SrAl2TiO6 (space group P4/mmm) | MACE-MPA-0 (machine-learned potential) | volume 10.1 Å³ per atom